First-principles data

Formula, Space group, Theory, Result
rhombohedral LaCuGa2, R-3m, PET-OMAD-S (machine-learned potential), shear modulus (Hill average) 35.40 GPa; Young's modulus (Hill average) 91.48 GPa; elastic constant C11 133.8 GPa; elastic constant C12 51.03 GPa; elastic constant C13 48.10 GPa; elastic constant C33 103.8 GPa
monoclinic PbZn3Hg2S5Se, Cm, GGA-PBEsol, shear modulus (Hill average) 15.65 GPa; Young's modulus (Hill average) 42.73 GPa; Poisson's ratio (Hill average) 0.365; longitudinal speed of sound in a polycrystal 3.438 km/s; transverse speed of sound in a polycrystal 1.584 km/s